DFT (r2SCAN) run on Sc3TcC4 (space group Immm), (112) surface finished: surface energy γ = 1.76 J/m^2
r²SCAN+rVV10 run on TlIn3F6 (space group P4/mmm), (001) surface finished: surface energy γ = 0.07 J/m^2
DFT (r2SCAN) run on (0001)-oriented Nb8InSb surface (space group R-3m) finished: surface energy γ = 1.71 J/m^2
DFT (r2SCAN) run on (10-17)-oriented Ca2SnGeO6 surface (space group R3) finished: surface energy γ = 1.09 J/m^2
DFT (r2SCAN) run on TiSn3O8 (space group Pc), (100) surface finished: surface energy γ = 1.36 J/m^2
r²SCAN+rVV10 run on (001)-oriented NaCa2Lu2AsSe2S2 surface (space group C2/m) finished: surface energy γ = 0.74 J/m^2
DFT (r2SCAN) run on (210)-oriented cubic barium titanate surface finished: surface energy γ = 1.09 J/m^2
DFT (r2SCAN) run on Li2Zr3Pt2AuIn3 (space group I-4m2), (001) surface finished: surface energy γ = 1.75 J/m^2
DFT (r2SCAN) run on BeAl2SiAs4 (space group I-4), (100) surface finished: surface energy γ = 1.20 J/m^2
r²SCAN+U run on Fe2F9 (space group R32), (10-10) surface finished: surface energy γ = 0.22 J/m^2
DFT (r2SCAN) run on (109)-oriented Sr7Bi2F10 surface (space group I4/mmm) finished: surface energy γ = 0.49 J/m^2
r²SCAN+rVV10 run on (211)-oriented Li6Cd5SnSb4 surface (space group I-4) finished: surface energy γ = 0.51 J/m^2
DFT (r2SCAN) run on WO3 (space group P2/c), (201) surface (remark: perhaps lowered by a distortion) finished: surface energy γ = 0.49 J/m^2
DFT (PBEsol) run on (101)-oriented MgCoIn2 surface (space group P42/mnm), no spin finished: surface energy γ = 1.15 J/m^2
r²SCAN+D4 run on ω-Zr (space group P6/mmm), (0001) surface finished: surface energy γ = 2.01 J/m^2 [lab value: Zr (α (hcp), P63/mmc): mean surface energy = 1.9 J/m²]
r²SCAN+rVV10 run on (015)-oriented TaNbAs2 surface (space group Imm2) finished: surface energy γ = 2.35 J/m^2
DFT (r2SCAN) run on NaGa3SnP4 (space group P3m1), (0001) surface (remark: may be polar) finished: surface energy γ = 0.62 J/m^2
DFT (r2SCAN) run on (010)-oriented Na2AlNbO5 surface (space group Ima2) finished: surface energy γ = 1.18 J/m^2
DFT (r2SCAN) run on (01-12)-oriented Fe5AlS8 surface (space group R-3m) finished: surface energy γ = 0.52 J/m^2
r²SCAN+rVV10 run on (10-12)-oriented WMoSe4 surface (space group P-6m2) (remark: may be polar) finished: surface energy γ = 1.24 J/m^2
DFT (r2SCAN) run on (113)-oriented Nb2MoTcB6 surface (space group Amm2) finished: surface energy γ = 2.27 J/m^2
r²SCAN+rVV10 run on (101)-oriented Li2MgSnTe4 surface (space group I-4) (remark: may be polar) finished: surface energy γ = 0.45 J/m^2
DFT (r2SCAN) run on (110)-oriented UW4C4 surface (space group I4/m) finished: surface energy γ = 2.47 J/m^2
r²SCAN+rVV10 run on Cs2RbBiTe3 (space group Pnma), (010) surface (remark: perhaps lowered by a distortion) finished: surface energy γ = 0.18 J/m^2
DFT (r2SCAN) run on (100)-oriented CuZn2Au3Si2Te8 surface (space group P2) finished: surface energy γ = 0.12 J/m^2
DFT (r2SCAN) run on (111)-oriented NdMnB4 surface (space group Pbam) finished: surface energy γ = 2.21 J/m^2
DFT (r2SCAN) run on (100)-oriented Ca6La6ScGa6Al6Hf6SbO48 surface (space group P1) (remark: may be polar) finished: surface energy γ = 1.38 J/m^2
DFT (r2SCAN) run on Hf3CN (space group R-3), (11-23) surface finished: surface energy γ = 2.07 J/m^2
DFT (r2SCAN) run on (10-12)-oriented KTaO2F surface (space group P3121) finished: surface energy γ = 0.67 J/m^2
DFT (r2SCAN) run on (10-1)-oriented LaLu3Te6 surface (space group C2/m) finished: surface energy γ = 0.39 J/m^2
r²SCAN+rVV10 run on Lu4Zr3O12 (space group P-1), (1-20) surface finished: surface energy γ = 1.34 J/m^2
DFT (r2SCAN) run on (021)-oriented Zn5Ga12O2N14 surface (space group Pnnm) finished: surface energy γ = 1.44 J/m^2